Relaxed structures from a DFT study of MeOH adsorbed on TiN(111), with a full layer of F in the places of the next N

They can include metastable forms and reference structures, such as a clean host or a free molecule. Learned potentials proposed many of the starting structures, and made any amorphous part.

A slab (CF12H4N36O13Ti48), relaxed in r2SCAN+rVV10 with the first 48 atoms held:
114
Lattice="10.3475 0 0 -5.1737 8.9612 0 0 0 26" pbc="T T F"
O 1.725 0 5
O 6.898 0 5
O -0.862 1.494 5
O 4.311 1.494 5
O 1.725 2.987 5
O 6.898 2.987 5
O -0.862 4.481 5
O 4.311 4.481 5
O -3.449 5.974 5
O 1.725 5.974 5
O -0.862 7.468 5
O 4.311 7.468 5
Ti 3.449 0 5.95
Ti 8.623 0 5.95
Ti 0.862 1.494 5.95
Ti 6.036 1.494 5.95
Ti -1.725 2.987 5.95
Ti 3.449 2.987 5.95
Ti 0.862 4.481 5.95
Ti 6.036 4.481 5.95
Ti -1.725 5.974 5.95
Ti 3.449 5.974 5.95
Ti -4.311 7.468 5.95
Ti 0.862 7.468 5.95
N 0 0 7.17
N 5.174 0 7.17
N 2.587 1.494 7.17
N 7.761 1.494 7.17
N 0 2.987 7.17
N 5.174 2.987 7.17
N -2.587 4.481 7.17
N 2.587 4.481 7.17
N 0 5.974 7.17
N 5.174 5.974 7.17
N -2.587 7.468 7.17
N 2.587 7.468 7.17
Ti 1.725 0 8.389
Ti 6.898 0 8.389
Ti -0.862 1.494 8.389
Ti 4.311 1.494 8.389
Ti 1.725 2.987 8.389
Ti 6.898 2.987 8.389
Ti -0.862 4.481 8.389
Ti 4.311 4.481 8.389
Ti -3.449 5.974 8.389
Ti 1.725 5.974 8.389
Ti -0.862 7.468 8.389
Ti 4.311 7.468 8.389
N 3.455 0.001 9.623
N 8.624 0.004 9.635
N 0.86 1.5 9.626
N 6.036 1.494 9.617
N -1.72 2.988 9.623
N 3.451 2.993 9.636
N 0.864 4.481 9.618
N 6.033 4.488 9.627
N -1.722 5.979 9.635
N 3.454 5.975 9.626
N -4.312 7.467 9.618
N 0.861 7.474 9.626
Ti 5.178 0.017 10.872
Ti 2.581 1.479 10.864
Ti 7.747 1.509 10.87
Ti 0.004 3.003 10.871
Ti 5.191 2.982 10.873
Ti 2.575 4.496 10.876
Ti 7.756 4.467 10.867
Ti 0.019 5.969 10.871
Ti 5.176 5.99 10.875
Ti -2.599 7.482 10.87
Ti 2.583 7.452 10.871
Ti -5.157 8.955 10.872
N 6.898 2.984 12.029
N 1.73 5.971 12.038
N -3.449 8.96 12.028
N 6.888 0.006 12.098
N -0.858 1.506 12.112
N 4.322 1.486 12.089
N 1.714 2.995 12.099
N -0.856 4.472 12.086
N 4.314 4.493 12.122
N 6.889 5.981 12.097
N -0.86 7.48 12.112
N 4.319 7.457 12.096
Ti 3.385 0.03 13.179
Ti 0.914 1.449 13.178
Ti 6.057 1.548 13.177
Ti 3.444 2.959 13.173
Ti 8.559 3.015 13.179
Ti 6.087 4.435 13.18
Ti 0.874 4.535 13.173
Ti -1.727 5.95 13.17
Ti 3.387 6.003 13.206
Ti 0.907 7.423 13.176
Ti -4.289 7.523 13.173
Ti 3.444 8.941 13.168
F 5.21 5.985 14.339
F 5.173 0.006 14.355
F 10.329 0.015 14.445
F 7.777 1.484 14.43
F -0.001 2.991 14.355
F 5.156 2.998 14.44
F 2.573 4.443 14.414
F -2.571 7.458 14.428
F 2.593 1.513 14.483
F -2.574 4.505 14.48
F -0.017 5.99 14.452
F 2.57 7.525 14.478
O 3.594 5.876 16.649
H 5.289 6.964 16.848
H 3.821 7.954 16.77
H 2.668 5.921 16.899
C 4.249 7.027 17.166
H 4.221 7.056 18.26

A slab (CF12H4N36O13Ti48), relaxed in r2SCAN+rVV10 with the first 48 atoms held:
114
Lattice="10.3475 0 0 -5.1737 8.9612 0 0 0 26" pbc="T T F"
O 1.725 0 5
O 6.898 0 5
O -0.862 1.494 5
O 4.311 1.494 5
O 1.725 2.987 5
O 6.898 2.987 5
O -0.862 4.481 5
O 4.311 4.481 5
O -3.449 5.974 5
O 1.725 5.974 5
O -0.862 7.468 5
O 4.311 7.468 5
Ti 3.449 0 5.95
Ti 8.623 0 5.95
Ti 0.862 1.494 5.95
Ti 6.036 1.494 5.95
Ti -1.725 2.987 5.95
Ti 3.449 2.987 5.95
Ti 0.862 4.481 5.95
Ti 6.036 4.481 5.95
Ti -1.725 5.974 5.95
Ti 3.449 5.974 5.95
Ti -4.311 7.468 5.95
Ti 0.862 7.468 5.95
N 0 0 7.17
N 5.174 0 7.17
N 2.587 1.494 7.17
N 7.761 1.494 7.17
N 0 2.987 7.17
N 5.174 2.987 7.17
N -2.587 4.481 7.17
N 2.587 4.481 7.17
N 0 5.974 7.17
N 5.174 5.974 7.17
N -2.587 7.468 7.17
N 2.587 7.468 7.17
Ti 1.725 0 8.389
Ti 6.898 0 8.389
Ti -0.862 1.494 8.389
Ti 4.311 1.494 8.389
Ti 1.725 2.987 8.389
Ti 6.898 2.987 8.389
Ti -0.862 4.481 8.389
Ti 4.311 4.481 8.389
Ti -3.449 5.974 8.389
Ti 1.725 5.974 8.389
Ti -0.862 7.468 8.389
Ti 4.311 7.468 8.389
N 3.454 0 9.626
N 8.627 0.005 9.636
N 0.86 1.498 9.626
N 6.036 1.494 9.616
N -1.718 2.988 9.624
N 3.451 2.991 9.636
N 0.863 4.481 9.616
N 6.034 4.488 9.625
N -1.723 5.98 9.636
N 3.457 5.976 9.626
N -4.311 7.469 9.619
N 0.86 7.474 9.624
Ti 5.183 0.015 10.871
Ti 2.578 1.479 10.869
Ti 7.745 1.508 10.869
Ti 0.009 3.002 10.871
Ti 5.192 2.982 10.87
Ti 2.573 4.494 10.87
Ti 7.754 4.467 10.866
Ti 0.02 5.968 10.869
Ti 5.184 5.992 10.876
Ti -2.603 7.481 10.877
Ti 2.579 7.455 10.867
Ti -5.154 8.954 10.877
N 6.897 2.984 12.026
N 1.723 5.972 12.027
N -3.453 8.956 12.036
N 6.884 0.007 12.091
N -0.857 1.505 12.113
N 4.322 1.487 12.095
N 1.714 2.994 12.094
N -0.849 4.471 12.091
N 4.318 4.491 12.112
N 6.886 5.985 12.103
N -0.857 7.478 12.113
N 4.327 7.462 12.104
Ti 3.384 0.028 13.183
Ti 0.919 1.453 13.183
Ti 6.066 1.544 13.175
Ti 3.437 2.967 13.17
Ti 8.558 3.014 13.179
Ti 6.092 4.436 13.176
Ti 0.893 4.531 13.175
Ti -1.732 5.949 13.166
Ti 3.383 6 13.177
Ti 0.916 7.425 13.178
Ti -4.279 7.525 13.21
Ti 3.43 8.943 13.167
F 5.163 5.948 14.346
F 5.181 0.006 14.352
F 10.295 0.051 14.419
F 7.777 1.486 14.438
F 0.001 2.997 14.352
F 5.157 2.999 14.435
F 2.607 4.473 14.437
F -0.015 5.983 14.436
F -2.518 7.445 14.424
F 2.603 1.522 14.483
F -2.577 4.507 14.49
F 2.598 7.49 14.485
O -4.272 7.542 16.581
H 4.258 6.518 16.759
H -3.761 6.755 16.789
H 4.216 8.286 16.868
C 4.78 7.398 17.148
H 4.818 7.34 18.241

A slab (CF12H4N36O13Ti48), relaxed in r2SCAN+rVV10 with the first 48 atoms held:
114
Lattice="10.3475 0 0 -5.1737 8.9612 0 0 0 26" pbc="T T F"
O 1.725 0 5
O 6.898 0 5
O -0.862 1.494 5
O 4.311 1.494 5
O 1.725 2.987 5
O 6.898 2.987 5
O -0.862 4.481 5
O 4.311 4.481 5
O -3.449 5.974 5
O 1.725 5.974 5
O -0.862 7.468 5
O 4.311 7.468 5
Ti 3.449 0 5.95
Ti 8.623 0 5.95
Ti 0.862 1.494 5.95
Ti 6.036 1.494 5.95
Ti -1.725 2.987 5.95
Ti 3.449 2.987 5.95
Ti 0.862 4.481 5.95
Ti 6.036 4.481 5.95
Ti -1.725 5.974 5.95
Ti 3.449 5.974 5.95
Ti -4.311 7.468 5.95
Ti 0.862 7.468 5.95
N 0 0 7.17
N 5.174 0 7.17
N 2.587 1.494 7.17
N 7.761 1.494 7.17
N 0 2.987 7.17
N 5.174 2.987 7.17
N -2.587 4.481 7.17
N 2.587 4.481 7.17
N 0 5.974 7.17
N 5.174 5.974 7.17
N -2.587 7.468 7.17
N 2.587 7.468 7.17
Ti 1.725 0 8.389
Ti 6.898 0 8.389
Ti -0.862 1.494 8.389
Ti 4.311 1.494 8.389
Ti 1.725 2.987 8.389
Ti 6.898 2.987 8.389
Ti -0.862 4.481 8.389
Ti 4.311 4.481 8.389
Ti -3.449 5.974 8.389
Ti 1.725 5.974 8.389
Ti -0.862 7.468 8.389
Ti 4.311 7.468 8.389
N 3.455 0 9.626
N 8.627 0.005 9.635
N 0.86 1.498 9.625
N 6.036 1.495 9.616
N -1.719 2.989 9.625
N 3.452 2.991 9.635
N 0.863 4.481 9.616
N 6.034 4.488 9.625
N -1.723 5.979 9.636
N 3.457 5.976 9.626
N -4.311 7.469 9.619
N 0.86 7.473 9.624
Ti 5.184 0.015 10.871
Ti 2.578 1.479 10.867
Ti 7.746 1.508 10.87
Ti 0.009 3.002 10.871
Ti 5.192 2.982 10.87
Ti 2.572 4.493 10.87
Ti 7.753 4.469 10.869
Ti 0.019 5.968 10.869
Ti 5.185 5.991 10.876
Ti -2.603 7.48 10.876
Ti 2.579 7.455 10.866
Ti -5.154 8.954 10.876
N 6.897 2.986 12.03
N 1.721 5.972 12.027
N -3.453 8.954 12.038
N 6.885 0.006 12.09
N -0.855 1.503 12.112
N 4.324 1.49 12.093
N 1.714 2.994 12.091
N -0.851 4.473 12.094
N 4.317 4.49 12.112
N 6.887 5.983 12.101
N -0.855 7.478 12.113
N 4.326 7.462 12.102
Ti 3.389 0.03 13.177
Ti 0.92 1.456 13.178
Ti 6.068 1.542 13.176
Ti 3.434 2.966 13.17
Ti 8.56 3.011 13.179
Ti 6.09 4.439 13.182
Ti 0.892 4.53 13.175
Ti -1.735 5.952 13.171
Ti 3.383 5.999 13.176
Ti 0.919 7.426 13.179
Ti -4.278 7.515 13.206
Ti 3.43 8.943 13.167
F 5.151 5.954 14.342
F 5.18 0.007 14.355
F 10.305 0.045 14.427
F 7.779 1.484 14.439
F 0.005 2.993 14.355
F 5.155 2.994 14.432
F 2.605 4.471 14.436
F -0.012 5.985 14.434
F -2.518 7.464 14.42
F 2.601 1.516 14.488
F -2.57 4.497 14.479
F 2.606 7.489 14.49
O 6.072 7.378 16.606
H 1.154 0.49 16.748
H 5.127 7.444 16.772
H -2.583 8.433 16.944
C -3.643 8.516 17.176
H -3.761 8.547 18.264

A slab (CF12H4N36O13Ti48), relaxed in rev-vdW-DF2 with the first 48 atoms held:
114
Lattice="10.362 0 0 -5.181 8.9737 0 0 0 26.0364" pbc="T T F"
O 1.727 0 5.007
O 6.908 0 5.007
O -0.863 1.496 5.007
O 4.317 1.496 5.007
O 1.727 2.991 5.007
O 6.908 2.991 5.007
O -0.863 4.487 5.007
O 4.317 4.487 5.007
O -3.454 5.982 5.007
O 1.727 5.982 5.007
O -0.863 7.479 5.007
O 4.317 7.479 5.007
Ti 3.454 0 5.958
Ti 8.635 0 5.958
Ti 0.863 1.496 5.958
Ti 6.045 1.496 5.958
Ti -1.727 2.991 5.958
Ti 3.454 2.991 5.958
Ti 0.863 4.487 5.958
Ti 6.045 4.487 5.958
Ti -1.727 5.982 5.958
Ti 3.454 5.982 5.958
Ti -4.317 7.479 5.958
Ti 0.863 7.479 5.958
N 0 0 7.18
N 5.181 0 7.18
N 2.591 1.496 7.18
N 7.772 1.496 7.18
N 0 2.991 7.18
N 5.181 2.991 7.18
N -2.591 4.487 7.18
N 2.591 4.487 7.18
N 0 5.982 7.18
N 5.181 5.982 7.18
N -2.591 7.479 7.18
N 2.591 7.479 7.18
Ti 1.727 0 8.401
Ti 6.908 0 8.401
Ti -0.863 1.496 8.401
Ti 4.317 1.496 8.401
Ti 1.727 2.991 8.401
Ti 6.908 2.991 8.401
Ti -0.863 4.487 8.401
Ti 4.317 4.487 8.401
Ti -3.454 5.982 8.401
Ti 1.727 5.982 8.401
Ti -0.863 7.479 8.401
Ti 4.317 7.479 8.401
N 3.458 0.001 9.64
N 8.638 0.004 9.648
N 0.862 1.5 9.639
N 6.044 1.496 9.632
N -1.722 2.992 9.639
N 3.456 2.994 9.648
N 0.864 4.487 9.632
N 6.042 4.493 9.639
N -1.725 5.987 9.648
N 3.46 5.984 9.639
N -4.317 7.479 9.634
N 0.862 7.483 9.639
Ti 5.188 0.012 10.886
Ti 2.584 1.484 10.882
Ti 7.759 1.506 10.883
Ti 0.008 3.003 10.886
Ti 5.196 2.987 10.883
Ti 2.579 4.497 10.883
Ti 7.766 4.476 10.88
Ti 0.016 5.977 10.883
Ti 5.189 5.996 10.889
Ti -2.604 7.489 10.888
Ti 2.584 7.468 10.88
Ti -5.165 8.968 10.888
N 6.897 0.005 12.106
N -0.859 1.504 12.126
N 4.326 1.491 12.109
N 1.718 2.996 12.108
N 6.908 2.989 12.055
N -0.853 4.48 12.107
N 4.322 4.495 12.126
N 1.725 5.981 12.055
N 6.898 5.99 12.114
N -0.859 7.486 12.126
N 4.329 7.473 12.114
N -3.456 8.97 12.062
Ti 3.402 0.022 13.199
Ti 0.908 1.462 13.199
Ti 6.069 1.536 13.194
Ti 3.443 2.973 13.191
Ti 8.584 3.012 13.196
Ti 0.888 4.527 13.194
Ti 6.089 4.451 13.193
Ti -1.735 5.962 13.188
Ti 3.401 6.003 13.194
Ti 0.907 7.444 13.195
Ti -4.292 7.521 13.215
Ti 3.44 8.957 13.188
F 5.187 0.005 14.4
F 0.001 2.999 14.4
F 5.173 5.964 14.393
F 10.326 0.035 14.452
F 2.602 1.515 14.503
F 7.785 1.49 14.469
F 5.169 3.002 14.467
F -2.584 4.504 14.51
F 2.607 4.482 14.469
F -0.011 5.991 14.467
F -2.542 7.463 14.456
F 2.597 7.493 14.506
O -4.289 7.548 16.812
H 4.248 6.497 16.901
H 4.183 8.279 16.991
H -3.769 6.771 17.072
C 4.744 7.393 17.313
H 4.721 7.343 18.415

A slab (CF12H4N36O13Ti48), relaxed in vdW-DF2 with the first 48 atoms held:
114
Lattice="10.6041 0 0 -5.3021 9.1834 0 0 0 26.6448" pbc="T T F"
O 1.768 0 5.124
O 7.069 0 5.124
O -0.883 1.531 5.124
O 4.418 1.531 5.124
O 1.768 3.061 5.124
O 7.069 3.061 5.124
O -0.883 4.592 5.124
O 4.418 4.592 5.124
O -3.535 6.122 5.124
O 1.768 6.122 5.124
O -0.883 7.653 5.124
O 4.418 7.653 5.124
Ti 3.534 0 6.098
Ti 8.837 0 6.098
Ti 0.883 1.531 6.098
Ti 6.186 1.531 6.098
Ti -1.768 3.061 6.098
Ti 3.534 3.061 6.098
Ti 0.883 4.592 6.098
Ti 6.186 4.592 6.098
Ti -1.768 6.122 6.098
Ti 3.534 6.122 6.098
Ti -4.418 7.653 6.098
Ti 0.883 7.653 6.098
N 0 0 7.348
N 5.302 0 7.348
N 2.651 1.531 7.348
N 7.953 1.531 7.348
N 0 3.061 7.348
N 5.302 3.061 7.348
N -2.651 4.592 7.348
N 2.651 4.592 7.348
N 0 6.122 7.348
N 5.302 6.122 7.348
N -2.651 7.653 7.348
N 2.651 7.653 7.348
Ti 1.768 0 8.597
Ti 7.069 0 8.597
Ti -0.883 1.531 8.597
Ti 4.418 1.531 8.597
Ti 1.768 3.061 8.597
Ti 7.069 3.061 8.597
Ti -0.883 4.592 8.597
Ti 4.418 4.592 8.597
Ti -3.535 6.122 8.597
Ti 1.768 6.122 8.597
Ti -0.883 7.653 8.597
Ti 4.418 7.653 8.597
N 3.538 0.001 9.862
N 8.84 0.003 9.869
N 0.882 1.534 9.862
N 6.186 1.531 9.854
N -1.763 3.062 9.861
N 3.536 3.064 9.869
N 0.884 4.592 9.854
N 6.184 4.597 9.861
N -1.766 6.127 9.869
N 3.54 6.124 9.862
N -4.418 7.654 9.857
N 0.882 7.657 9.86
Ti 5.309 0.012 11.138
Ti 2.644 1.52 11.135
Ti 7.94 1.542 11.135
Ti 0.007 3.073 11.138
Ti 5.317 3.057 11.135
Ti 2.64 4.602 11.135
Ti 7.948 4.581 11.132
Ti 0.016 6.117 11.135
Ti 5.311 6.136 11.142
Ti 2.644 7.644 11.132
Ti -2.665 7.663 11.141
Ti -5.286 9.177 11.141
N 7.069 3.059 12.35
N 1.765 6.121 12.35
N 7.06 0.005 12.387
N -0.88 1.538 12.407
N 4.426 1.527 12.392
N 1.761 3.066 12.39
N -0.874 4.586 12.389
N 4.422 4.598 12.406
N 7.061 6.13 12.397
N -0.88 7.659 12.407
N 4.43 7.65 12.398
N -3.537 9.179 12.358
Ti 3.492 0.02 13.504
Ti 0.924 1.505 13.503
Ti 6.205 1.562 13.497
Ti 3.523 3.044 13.495
Ti 8.794 3.081 13.5
Ti 0.905 4.623 13.497
Ti 6.226 4.564 13.497
Ti -1.775 6.102 13.491
Ti 3.49 6.141 13.497
Ti 0.923 7.627 13.499
Ti -4.395 7.688 13.528
Ti 3.519 9.168 13.491
F 5.308 0.004 14.719
F 0 3.068 14.719
F 5.29 6.098 14.711
F 10.566 0.039 14.756
F 2.661 1.547 14.81
F 7.964 1.527 14.776
F 5.294 3.07 14.772
F -2.645 4.606 14.816
F 2.665 4.59 14.776
F -0.007 6.129 14.772
F -2.598 7.638 14.764
F 2.659 7.665 14.814
O -4.386 7.751 17.07
H 4.424 6.641 17.238
H 4.293 8.414 17.249
H -3.838 7.005 17.357
C 4.878 7.567 17.604
H 4.882 7.566 18.697
